DFT results

| compound | space group | system | functional | remark | result |
|---|---|---|---|---|---|
| tetragonal WMnNi2 (1 0 0) surface | I4/mmm | t_film = 7.1 Å | PBEsol | - | net magnetization 0.56 Bohr magnetons per atom |
| hexagonal Hf6GeAs2 | P-62m | - | PBEsol | - | wavenumber of the lowest-lying optical phonon at the Brillouin zone centre (negative if imaginary) 76.55 cm⁻¹ |
| rhombohedral LaPtPdIn | R3m | - | PET-OMat-S (machine-learned potential) | - | C44 26.58 GPa; ν (Hill average) 0.340; vL (polycrystal) 3.490 km s⁻¹; transverse elastic wave velocity in the polycrystal 1.718 km s⁻¹; θD from elastic constants 203.3 K |
| tetragonal Hf3TaFe4 (1 1 0) surface | P4/mmm | t_film = 10.9 Å | r²SCAN | - | D(E) averaged from about 0.2 eV below to about 0.2 eV above EF 0.642 states/eV per atom; DOS spin polarization near EF -4.08 %; largest single-site spin moment (m_max) 2.345 μB |
| Sr2RhCuO6 | - | (100) surface slab, ~10 Å thick | r²SCAN | doubtful | workfunction 5.26 eV |
| monoclinic K2MgGeS4 | C2 | - | SevenNet-l3i5 (machine-learned potential) | without LO-TO splitting | highest phonon wavenumber at q = 0 (without LO–TO splitting) 368 cm⁻¹ |
| tetragonal HfCrN | P4/nmm | - | HSE06 | - | theoretical electronic band gap 0.00 eV |
| tetragonal MgY2Al | P4/mmm | neutral yttrium antisite on the aluminum site (Y_Al), 32-site supercell | HSE06 | - | D(E) averaged from about 0.4 eV below to about 0.4 eV above EF 0.654 states/eV per atom |
| monoclinic La3Pd4Ge4 | C2/m | substitutional gallium on the germanium site (Ga_Ge) (5-fold site), sublattice concentration 1/12 | PBEsol | - | ΔE_sub 0.19 eV |
| tetragonal HfRh4Zn2Al | P4/mmm | substitutional cadmium on the aluminum site (Cd_Al), sublattice concentration 1/4 | HSE06 | - | D(E) averaged from about 0.4 eV below to about 0.4 eV above EF 0.207 states/eV per atom |
| ZnTaNO2 | I4/mcm | - | PBEsol | - | cell volume per atom 11.3 Å^3/atom |
| tetragonal CaNi4Sb2 (1 0 0) surface | P42/mnm | t_film = 11.3 Å | PBEsol | - | workfunction 3.78 eV |